Calculated properties

r²SCAN predicts that tetragonal Lu-Au-In compound Lu2Au2In (space group P4/mbm, #127) (remark: doubtful) has a near-Fermi-level density of states (DOS, window half-width ≈ 0.2 eV) of 0.524 states/eV per atom.
HISS predicts that the (110) surface of cubic Mg-Hf-Cu-Zn compound MgHfCuZn (space group F-43m, #216) (9.0 Å slab) has a near-Fermi-level density of states (DOS, window half-width ≈ 0.2 eV) of 0.385 states/eV per atom.
HSE12s gives the (110) surface of cubic Co-Fe compound CoFe (space group Pm-3m, #221) (4.0 Å slab) a near-Fermi-level density of states (DOS, window half-width ≈ 0.2 eV) of 0.191 states/eV per atom, a spin polarization near the Fermi level of 7.42 % and a maximum local spin moment of 3.390 μ_B.
GGA-PBEsol predicts that the (110) surface of Ti4Pt5Zn (space group P4/mmm) (7.9 Å film) has a near-Fermi-level density of states (DOS, window half-width ≈ 0.2 eV) of 1.149 states/eV per atom.
GGA-PBEsol predicts that the (100) surface of orthorhombic Ni-Cu compound NiCu (space group Pnma, #62) (10.5 Å slab) has a near-Fermi-level density of states (DOS, window half-width ≈ 0.2 eV) of 1.260 states/eV per atom and a maximum local spin moment of 0.535 μ_B.
r2SCAN+rVV10 gives the (10-10) surface of hexagonal Ni-Al compound Ni5Al (space group P-62m, #189) (3.7 Å slab) a near-Fermi-level density of states (DOS, window half-width ≈ 0.2 eV) of 0.891 states/eV per atom, a spin polarization near the Fermi level of -57.57 % and a maximum local spin moment of 0.701 μ_B.
vdW-DF2 gives the (001) surface of Ba8AuIn2 (space group C2/m) (15.1 Å film) a near-Fermi-level density of states (DOS, window half-width ≈ 0.2 eV) of 0.834 states/eV per atom.
HSE gives the (11-20) surface of Y2C electride (space group R-3m) (7.1 Å film) a near-Fermi-level density of states (DOS, window half-width ≈ 0.2 eV) of 0.494 states/eV per atom.
HSE gives the (110) surface of tetragonal Pt-Pd-Cu compound Pt2Pd3Cu (space group P4/mmm, #123) (3.9 Å slab) (remark: doubtful) a near-Fermi-level density of states (DOS, window half-width ≈ 0.2 eV) of 0.631 states/eV per atom.
HSE predicts that the (100) surface of orthorhombic zirconium arsenide (Zr3As2) (space group Pnma, #62) (10.5 Å slab) has a near-Fermi-level density of states (DOS, window half-width ≈ 0.2 eV) of 0.635 states/eV per atom.
WC predicts that the (100) surface of tetragonal Ca-Zn-Al compound Ca6ZnAl (space group I4/mmm, #139) (10.5 Å slab) has a near-Fermi-level density of states (DOS, window half-width ≈ 0.2 eV) of 0.864 states/eV per atom.
HISS gives the (101) surface of tetragonal Ru-Co-Cu-Al compound Ru2Co2CuAl5 (space group P4/mmm, #123) (11.6 Å slab) a near-Fermi-level density of states (DOS, window half-width ≈ 0.2 eV) of 0.216 states/eV per atom and a maximum local spin moment of 1.922 μ_B.
r²SCAN gives the (110) surface of tetragonal Ta-Ru compound Ta2Ru3 (space group I4/mmm, #139) (4.5 Å slab) (remark: doubtful) a near-Fermi-level density of states (DOS, window half-width ≈ 0.2 eV) of 0.794 states/eV per atom.
r2SCAN-L gives monoclinic niobium vanadium antimonide (NbVSb4) (space group Cm, #8) a near-Fermi-level density of states (DOS, window half-width ≈ 0.2 eV) of 0.203 states/eV per atom.
r2SCAN+rVV10 predicts that tetragonal Mg-Ni compound Mg5Ni (space group P4/mmm, #123) has a near-Fermi-level density of states (DOS, window half-width ≈ 0.2 eV) of 0.395 states/eV per atom.
HSEsol predicts that a (11-20) film of Ca-Cu-Al compound CaCu2Al (film thickness ~10 Å) has a near-Fermi-level density of states (DOS, window half-width ≈ 0.2 eV) of 0.422 states/eV per atom.
r²SCAN gives the (001) surface of Y6AuAg5 (space group P2/m) (22.8 Å film) a near-Fermi-level density of states (DOS, window half-width ≈ 0.2 eV) of 0.652 states/eV per atom.
HISS gives hexagonal Mn4AlC2As (space group P-6m2, #187) a near-Fermi-level density of states (DOS, window half-width ≈ 0.2 eV) of 0.245 states/eV per atom, a spin polarization near the Fermi level of 5.73 % and a maximum local spin moment of 3.085 μ_B.
SOGGA gives a (010) film of Nb3WMo2 (about 8 Å thick ({100} on the underlying tetragonal axes)) a near-Fermi-level density of states (DOS, window half-width ≈ 0.2 eV) of 1.048 states/eV per atom.
GGA-PBEsol gives the (100) surface of orthorhombic hafnium iron phosphide (HfFeP) (space group Pnma, #62) (12.4 Å slab) a near-Fermi-level density of states (DOS, window half-width ≈ 0.2 eV) of 0.735 states/eV per atom.
GGA-PBEsol predicts that the (100) surface of tetragonal Cr-Rh-Co compound CrRh2Co (space group I4/mmm, #139) (5.6 Å slab) (remark: doubtful) has a near-Fermi-level density of states (DOS, window half-width ≈ 0.2 eV) of 1.689 states/eV per atom, a spin polarization near the Fermi level of -1.36 % and a maximum local spin moment of 2.555 μ_B.
BEEF-vdW gives Zr4GaPN2 (space group P-6m2) a near-Fermi-level density of states (DOS, window half-width ≈ 0.2 eV) of 0.307 states/eV per atom.
HSE gives the (11-20) surface of rhombohedral platinum nickel silicide (Pt2NiSi4) (space group R-3m, #166) (3.8 Å slab) a near-Fermi-level density of states (DOS, window half-width ≈ 0.2 eV) of 0.238 states/eV per atom.
r2SCAN+SOC predicts that the (110) surface of tetragonal Au-Sn compound Au2Sn (space group I4/mmm, #139) (13.1 Å slab) (remark: doubtful) has a near-Fermi-level density of states (DOS, window half-width ≈ 0.2 eV) of 0.370 states/eV per atom.
optB88-vdW gives a (100) film of Rh2CoSe6 (about 9 Å thick (on the ordered crystal's own axes)) (remark: doubtful: the average over energy may be far from the value at the Fermi level itself, and can even change the other way) a near-Fermi-level density of states (DOS, window half-width ≈ 0.2 eV) of 0.660 states/eV per atom.
r2SCAN+SOC gives the (11-20) surface of YScSe2 (space group R3m) (5.7 Å film) a near-Fermi-level density of states (DOS, window half-width ≈ 0.2 eV) of 0.626 states/eV per atom.
HSEsol gives the (010) surface of monoclinic La-Rh-In compound La3Rh2In3 (space group C2/m, #12) (11.9 Å slab) a near-Fermi-level density of states (DOS, window half-width ≈ 0.2 eV) of 0.548 states/eV per atom.
GGA-PBEsol gives the (010) surface of orthorhombic Pd-Ag-Sn compound Pd3Ag2Sn (space group Cmmm, #65) (6.1 Å slab) a near-Fermi-level density of states (DOS, window half-width ≈ 0.2 eV) of 0.274 states/eV per atom.
r²SCAN predicts that MgIrGe (space group P4/nmm) has a near-Fermi-level density of states (DOS, window half-width ≈ 0.2 eV) of 0.394 states/eV per atom.
HSE gives the (110) surface of CoNiAs (space group F-43m) (9.5 Å film) a near-Fermi-level density of states (DOS, window half-width ≈ 0.2 eV) of 0.351 states/eV per atom.
r2SCAN+rVV10 gives the (010) surface of orthorhombic scandium cobalt arsenide (Sc2CoAs) (space group Amm2, #38) (10.7 Å slab) a near-Fermi-level density of states (DOS, window half-width ≈ 0.2 eV) of 0.479 states/eV per atom, a spin polarization near the Fermi level of -39.39 % and a maximum local spin moment of 1.834 μ_B.
r²SCAN gives the (100) surface of tetragonal Ca-Pt-Cu-Ga compound CaPtCuGa2 (space group I-4m2, #119) (8.2 Å slab) a near-Fermi-level density of states (DOS, window half-width ≈ 0.2 eV) of 0.385 states/eV per atom.